{"compound": "Pd9Ga2Sb", "space_group": "P4/mmm, #123", "method": "DFT (r2SCAN)", "density of states at the Fermi energy [per eV per atom]": 0.67}
{"compound": "RbAlBr4", "space_group": "Pnma, #62", "method": "r²SCAN+rVV10", "V_zz(Rb) [×10²¹ V/m²]": -2.37, "rubidium electric field gradient (EFG) asymmetry parameter": 0.45, "Rb quadrupolar coupling magnitude [MHz]": 7.65, "position of the highest-frequency peak in the rubidium NQR spectrum [MHz]": 3.95, "V_zz(Al) [×10²¹ V/m²]": -0.26, "aluminum electric field gradient (EFG) asymmetry parameter": 0.71}
{"compound": "Sc4TaRh5", "space_group": "P4/mmm, #123", "method": "DFT (r2SCAN)", "real dielectric function ε_1(633 nm)": -3.9, "imaginary part of the dielectric constant at a wavelength of 633 nm": 11}
{"compound": "InMoF6", "space_group": "Fm-3m, #225", "method": "hybrid DFT (HSE06)", "calculated E_g [eV]": 3.07}
{"compound": "Ti2TaC3", "space_group": "Pnma, #62", "method": "DFT (r2SCAN)", "imaginary part of the interband dielectric function at 3 eV": 16, "imaginary part of the interband dielectric function at 5 eV": 11}
{"compound": "ScSeS", "space_group": "P21", "method": "DFT (r2SCAN)", "imaginary part of the interband dielectric function at 3 eV": 9.0, "imaginary part of the interband dielectric function at 5 eV": 7.9}
{"compound": "V2MoCr8", "space_group": "C2/m, #12", "method": "DFT (r2SCAN)", "volume [Å³ per atom]": 13.2}
{"compound": "AlTiTaO6", "space_group": "P-31c", "method": "DFT (r2SCAN)", "energy separation between the two highest valence bands [eV]": 0.09}
{"compound": "NiGaS2", "space_group": "P-4m2, #115", "method": "DFT (r2SCAN)", "Ga quadrupolar coupling magnitude [MHz]": 3.09, "position of the highest-frequency peak in the gallium NQR spectrum [MHz]": 1.54, "V_zz(S) [×10²¹ V/m²]": -6.89, "sulfur electric field gradient (EFG) asymmetry parameter": 0.70, "S quadrupolar coupling magnitude [MHz]": 11.6, "position of the highest-frequency peak in the sulfur NQR spectrum [MHz]": 6.24}
{"compound": "La2CuMnSe5", "space_group": "Cmc21", "method": "DFT (r2SCAN)", "partial DOS of La 5d states at E_F per eV and La atom": 0.15, "partial DOS of La 4f states at E_F per eV and La atom": 0.046, "partial DOS of Cu 3d states at E_F per eV and Cu atom": 0.73, "partial DOS of Mn 3d states at E_F per eV and Mn atom": 0.45, "partial DOS of Se 4p states at E_F per eV and Se atom": 0.54}
{"compound": "Mg5Pt6Ag", "space_group": "Immm, #71", "method": "DFT (r2SCAN)", "resistivity–mean free path product along the worst axis [×10⁻¹⁶ Ω m²]": 12.7}
{"compound": "DyCdInCl6", "space_group": "P-31c, #163", "method": "r²SCAN+rVV10", "NN Cd–Cl separation [angstrom]": 2.63, "NN Dy–Cl separation [angstrom]": 2.64, "NN In–Cl separation [angstrom]": 3.13}
{"compound": "MnThSe3", "space_group": "Cmcm, #63", "method": "DFT (r2SCAN)", "average Mn Bader charge [e]": 1.18, "average Th Bader charge [e]": 2.23, "average Se Bader charge [e]": -1.14}
{"compound": "boron oxide", "space_group": "P212121, #19", "method": "DFT (r2SCAN)", "calculated E_g^dir [eV]": 9.03}
{"compound": "MgRhAs", "space_group": "P4/nmm, #129", "method": "DFT (r2SCAN)", "4d orbital population per Rh atom (occupied states)": 8.4, "occupied Rh 4d band center relative to the Fermi level [eV]": -3.11, "4s orbital population per As atom (occupied states)": 1.7, "occupied As 4s band center relative to the Fermi level [eV]": -12.14, "4p orbital population per As atom (occupied states)": 4.1, "occupied As 4p band center relative to the Fermi level [eV]": -4.40}
{"compound": "Cs2WF6", "space_group": "P-3m1", "method": "hybrid DFT (HSE06)", "calculated E_g^dir [eV]": 2.07}
{"compound": "Ca2IrSi2", "space_group": "P4/mbm, #127", "method": "DFT (r2SCAN)", "small-sphere absorption in water over the 400–700 nm range [μm²/μm³]": 14, "small-sphere absorption in water over the 700–1350 nm range [μm²/μm³]": 5.8}
{"compound": "CaFeRuB2", "space_group": "I-4m2, #119", "method": "DFT (r2SCAN)", "plasma energy [eV]": 2.50, "Fermi-surface rms average of v_F [×10⁵ m/s]": 4.15, "interconnect figure of merit ρλ [×10⁻¹⁶ Ω m²]": 33.7, "minimum plasma frequency [eV]": 0.52, "max. plasma freq. [eV]": 3.04, "ρλ along the most favorable axis [×10⁻¹⁶ Ω m²]": 22.9}
{"compound": "Sr9Sb3N2", "space_group": "P-3m1", "method": "r²SCAN+rVV10", "number of interstitial electrons per formula unit": 0.82}
{"compound": "Ag2In2GeO6", "space_group": "C2/m", "method": "hybrid DFT (HSE06)", "calculated E_g [eV]": 1.94}
{"compound": "La(CN2)F", "space_group": "Cmcm, #63", "method": "hybrid DFT (HSE06)", "calculated E_g [eV]": 3.95}
{"compound": "K3Ac2PuSe6", "space_group": "C2/m", "method": "r²SCAN+rVV10", "VB1–VB2 splitting in the spin channel of the VBM [eV]": 0.11, "E_VBM − E_VBM(opposite spin) [eV]": 1.07}
{"compound": "La2CoF8", "space_group": "C2/m, #12", "method": "r²SCAN+U", "elastic stiffness C11 [GPa]": 159, "elastic stiffness C12 [GPa]": 29.6, "elastic stiffness C13 [GPa]": 71.1, "elastic stiffness C22 [GPa]": 172, "elastic stiffness C23 [GPa]": 55.3, "elastic stiffness C33 [GPa]": 116}
{"compound": "Ca2PtAg", "space_group": "P21/m, #11", "method": "DFT (r2SCAN)", "elastic stiffness C44 [GPa]": 33.9, "elastic stiffness C55 [GPa]": 20.7, "elastic stiffness C66 [GPa]": 32.0, "elastic stiffness C15 [GPa]": 6.5, "elastic stiffness C25 [GPa]": 0.0, "elastic stiffness C35 [GPa]": 2.3}
{"compound": "MgAu6Al5", "space_group": "Cmmm", "method": "DFT (r2SCAN)", "formation energy [eV/atom]": -0.33}
{"compound": "C22H28N2O2S2", "space_group": "C2, #5", "method": "r²SCAN+rVV10", "N quadrupolar coupling magnitude [MHz]": 5.89, "position of the highest-frequency peak in the nitrogen NQR spectrum [MHz]": 4.53, "V_zz(S) [×10²¹ V/m²]": -27.1, "sulfur electric field gradient (EFG) asymmetry parameter": 0.71, "S quadrupolar coupling magnitude [MHz]": 45.4, "position of the highest-frequency peak in the sulfur NQR spectrum [MHz]": 24.5}
{"compound": "Fr3NpCl6", "space_group": "C2/m, #12", "method": "r²SCAN+U", "formation energy [eV/atom]": -2.31}
{"compound": "Sr5Sb3O", "space_group": "I4/mcm, #140", "method": "r²SCAN+rVV10", "shear modulus [GPa]": 28.2, "Young's modulus E [GPa]": 67.7, "transverse contraction ratio": 0.20, "crystal density [g/cm3]": 4.77, "bulk modulus under hydrostatic loading [GPa]": 37.8, "universal anisotropy index A^U": 0.21}
{"compound": "In2WO6", "space_group": "P212121, #19", "method": "DFT (r2SCAN)", "average In Bader charge [e]": 2.05, "average W Bader charge [e]": 3.17, "average O Bader charge [e]": -1.21}
{"compound": "Ti5Ge2Sb", "space_group": "I4/mcm, #140", "method": "DFT (r2SCAN)", "resistivity–mean free path product along the worst axis [×10⁻¹⁶ Ω m²]": 19.6}
{"compound": "KCdScBr6", "space_group": "P-31c", "method": "r²SCAN+rVV10", "m_h (∥ ab) [m_0]": 3.7, "hole effective mass along the c axis [m_0]": 13}
{"compound": "CdIn2NpCl8", "space_group": "P2/m, #10", "method": "hybrid DFT (HSE06)", "calculated E_g [eV]": 1.76}